Calculated properties

* gaseous PtF5⁺, triplet, cation of: platinum pentafluoride: B2GP-PLYP-D3(BJ)//ωB97X-D3(BJ) electronic energy difference E(quintet) − E(triplet) 0.50 eV
* a-InGaZnO4 (cooling rate 270 K/ps), Zn atom (bonded to 4 O; to 5 O without the defect; 2.59 Å from the defect) at an O vacancy (charge 0; the missing O was bonded to 1 In, 2 Ga and 1 Zn; nearest metals In at 1.2 Å, Ga at 1.7 Å, Ga at 2.3 Å, Zn at 2.6 Å and In at 3.6 Å): r2SCAN meta-GGA (remark: not checked against measurements; a learned potential made the glass; with the core hole its sign may differ) initial-state Zn 1s binding energy relative to the average for zinc in the defect-free film 0.21 eV, Zn 1s binding energy shift in the initial-state approximation, relative to the same atom without the defect 0.43 eV
* a-TiO2 with an OH site density of 4.1 sites/nm², reaction O-H* + MoO2Cl2 → O-MoO2Cl* + HCl at a full inhibitor layer of aniline (bound by aniline + OH* → C6H6N* + H2O; 2.7 per nm²), 1.46 nm² cell: r2SCAN+rVV10 (remark: one patch of a glass that a learned potential made) r‡(H–Cl) for the reacting atoms 1.42 Å, r‡(Mo–O) for the reacting atoms 2.07 Å, r‡(O–H) for the reacting atoms 1.39 Å, r‡(Mo–Cl) for the reacting atoms 3.76 Å
* a-Si3N4 slab terminated by NH2 (4.3 nm⁻²) and NH (4.3 nm⁻²), reaction N-H* + MoCl5 → N-MoCl4* + HCl at a full inhibitor layer of methanesulfonic acid (bound by MeSO3H + NH2* → CH3SO3* + NH3; 3.4 per nm²), 1.16 nm² cell: optB88-vdW//r2SCAN+rVV10 (remark: not checked against measurements; an unconfirmed saddle; its edge-sharing tetrahedra may be unusually reactive; one patch of a glass that a learned potential made; the slab has a lower form) E_TS relative to the separated reactants 1.22 eV, E_a from the adsorbed state 2.11 eV, TS energy on the inhibited surface relative to that on the uninhibited surface, each at its best site 2.24 eV
* lone zirconium atom on a free-standing one-layer 1T-PtSe2 membrane with one missing Se atom in the top face: rev-vdW-DF2 on r2SCAN+rVV10 geometries (remark: the same calculation in r2SCAN+rVV10 missed its lab check; may not be converged) saddle-point energy for permeation relative to the free atom -4.37 eV, transition-state energy for passing through the sheet, relative to an adatom on the pristine sheet -0.31 eV
* tris(N,N'-diisopropylformamidinato)indium adsorbed on α-cristobalite SiO2(101) with 4.9 single silanols per nm², coverage 0.61 per nm², intact: ωB97M-V//r2SCAN+rVV10 (remark: the same calculation in r2SCAN+rVV10 missed its lab check) E_slab+ads − E_slab − E_ads,free -1.18 eV
* Ru(0001), with a quarter layer of O in hcp hollows (2×2), Cl atom (bonded to Hf, and to Ru of the surface; one of 2 alike) of intact adsorbed HfCl4, coverage 0.99 per nm²: PBEsol ΔSCF on r2SCAN+rVV10 geometries (remark: its lab check passed, but had no case like this) binding energy of the Cl 2p3/2 photoemission line (zero at the Fermi level, calibrated using one measured line) 198.64 eV
* O in place of one Rh atom 0.2 Å below the Al/Rh-terminated RhAl(110) surface, O relaxes off the site: BEEF-vdW on rescaled rev-vdW-DF2 geometries (remark: the same calculation in rev-vdW-DF2 missed its lab check on pure metals; metastable, as the impurity lies lower away from the site; reference state: run without spin, though it may be magnetic) segregation energy E_seg with respect to the same type of site at a depth of 4.3 Å (negative if this site is favoured) -1.20 eV
* Mo(110)/a-SiO2/Mo(110) MIM structure with 1.8 added oxygen atoms per nm², O atom (bonded to 2 Si at 1.62 to 1.63 Å with an angle of 126°; 4.2 Å into the amorphous SiO2 from the electrode's outer plane) in a stack: PBEsol ΔSCF on r2SCAN geometries (remark: atoms' shifts narrowly missed their lab check; one small model of the interface; the stack has a lower, rebuilt form; the shift's zero is unsure by a few tenths of an eV) oxygen 1s binding energy minus its average over the amorphous SiO2 region 3 to 5.5 Å away from the metal 0.08 eV, O 1s binding energy shift due to initial-state effects, relative to the mean over O atoms in the amorphous SiO2 lying 3 to 5.5 Å from the metal -0.28 eV, final-state (relaxation) component of the O 1s chemical shift referenced to the mean peak position in amorphous SiO2 at 3 to 5.5 Å from the metal 0.36 eV
* Hacac adsorbed on Si-terminated IrSi(011) (axes b < a < c), Hacac: acetylacetone (enol): detailed balance with unit sticking on optB88-vdW//rev-vdW-DF2 (remark: the same calculation in rev-vdW-DF2 missed its lab check on binding energies) log10 k_des (s⁻¹) at 200 °C 1.8, log10 k_des (s⁻¹) at 300 °C 4.8, log10 k_des (s⁻¹) at 400 °C 6.9
* gas-phase dissociation CH2NMe2 → CH3N(CH)CH3 + H, parent molecule: dimethylaminomethyl radical: B2GP-PLYP-D3(BJ)//ωB97X-D3(BJ) (remark: not checked against measurements) bond dissociation energy at 0 K 3.01 eV
* ZrCl(NH2)2 + NH2 dissociation channel of the isolated ZrCl(NH2)3 molecule: r2SCAN-D4//ωB97X-D3(BJ) (remark: not checked against measurements) bond dissociation energy at 0 K 4.06 eV
* Ruddlesden–Popper Sr3Sn2O7 (Cmc21, No. 36): r2SCAN+rVV10 with PBEsol's Born charges and ε∞ (remark: not checked against measurements) static dielectric constant (at 0 K) 16
* zinc-blende GaSb (F-43m), F on Sb's site, neutral, F relaxed off the site, like an interstitial beside a vacancy, 1e20 defects/cm³: r2SCAN + T-matrix and Boltzmann transport (remark: this method missed its lab check) κ_L reduction at 300 K 65 %, increase in thermal resistivity at 300 K 52 m K/kW
* SiO2 on 4H-SiC(11-20), O atom (bonded to 2 Si at 1.63 to 1.64 Å with an angle of 125°; 2.8 Å from the defect's centre; 0.6 Å into the amorphous SiO2 from the interface) at a C dangling bond (backed by three Si) with added F (charge 0; 0.2 Å into the 4H-SiC from the interface) in a stack: PBEsol ΔSCF on HSE06 geometries (remark: atoms' shifts narrowly missed their lab check; one small model of the interface) O 1s core-level shift relative to the same atom in the defect-free structure -0.18 eV, O 1s binding-energy shift excluding final-state screening, vs. the same atom with no defect -0.22 eV, O 1s chemical shift due to final-state effects, relative to the same atom in the defect-free system 0.04 eV
* a parallel bilayer of SnS2 on GaSe in AbbA CaB stacking, sites lettered from the bottom, anions in capitals, strained to a common lattice: HSE06 on r2SCAN+rVV10 geometries (remark: not checked against measurements) highest valence-band energy minus the top-side vacuum energy, at 0.24 of the way from the Γ point to the K point -6.330 eV, fraction of the VBM state localized on layer 1 from the bottom 94 %, fraction of the VBM state localized on layer 2 from the bottom 6 %, M-point conduction-band minimum (CBM) measured from the upper-surface vacuum level -5.046 eV, fraction of the CBM state localized on layer 1 from the bottom 1 %, fraction of the CBM state localized on layer 2 from the bottom 99 %
* free pair of neutral sulfur and gallium atoms, lowest electronic state found, relative to the separate atoms: scalar-relativistic r2SCAN (remark: not checked against measurements) interatomic potential at 1.1 Å 45.18 eV, interatomic potential at 1.2 Å 28.31 eV, interatomic potential at 1.3 Å 16.78 eV, interatomic potential at 1.4 Å 8.949 eV, interatomic potential at 1.5 Å 3.736 eV, interatomic potential at 1.6 Å 0.368 eV
* free pair of neutral aluminum and cesium atoms, lowest electronic state found, classical scattering by the repulsive part of the potential, by centre-of-mass energy: scalar-relativistic r2SCAN (remark: not checked against measurements) MTCS at 100 eV 4.59 Å², MTCS at 300 eV 2.53 Å², MTCS at 1000 eV 1.25 Å², MTCS at 3000 eV 0.584 Å²
* reaction tmm* → CH2C(CH)CH2* + H* on Mo/N-terminated β-Mo2N(001), tmm: trimethylenemethane: r2SCAN+rVV10//rev-vdW-DF2 (remark: the same calculation in rev-vdW-DF2 missed its lab check; the program warned about an electronic state) activation energy from the adsorbed reactant 0.62 eV
* polar orthorhombic HfO2 (space group Pca2₁), (101) film at +1% biaxial strain, single domain, axis 1 the long one and 3 along the polarization as counted from fluorite: DFT (PBEsol) (remark: not checked against measurements) elastic stiffness C11 369 GPa, elastic stiffness C22 400 GPa, elastic stiffness C33 386 GPa, elastic stiffness C23 126 GPa, elastic stiffness C13 109 GPa, elastic stiffness C12 137 GPa
* process e⁻ + GeCl(NH2) → GeCl⁻ + NH2 (DEA, gas phase): CCSD(T)//ωB97X-D3(BJ) (remark: not checked against measurements) thermochemical reaction threshold ΔE(0 K) 2.49 eV
* tmeda adsorbed on Si-terminated NiSi2(111), tmeda: tetramethylethylenediamine: detailed balance with unit sticking on rev-vdW-DF2 (remark: this method missed its lab check on binding energies) log10 k_des (s⁻¹) at 200 °C 4.1, log10 k_des (s⁻¹) at 300 °C 6.7, log10 k_des (s⁻¹) at 400 °C 8.4
* cubic tungsten (Im-3m, No. 229), in uniaxial strain normal to (110), lateral lattice held: r2SCAN meta-GGA volume change at 18% tensile strain 18.0 %, volume change at 21% tensile strain 21.0 %
* cubic boron arsenide (F-43m, No. 216), Cr replacing B, charge +1, 2 unpaired electrons, no free-carrier scattering: HSE06 (partly with r2SCAN force constants) + T-matrix and Boltzmann transport (remark: the same calculation in r2SCAN missed its lab check on dopants that give free carriers; leaves out scattering by the defect's spin or reorientation; from a small supercell, whose images affect the defect strongly) κ_lat(300 K) at a defect concentration of 1×10¹⁷ cm⁻³ 1580 W/(m K), lattice component of the thermal conductivity at 300 K with 1 × 10¹⁸ defects per cm³ 1250 W/(m K), phonon thermal conductivity at 300 K and a defect density of 1 × 10¹⁹ cm⁻³ 498 W/(m K), κ_ph (T = 300 K, N_def = 1 × 10²⁰ cm⁻³) 125 W/(m K)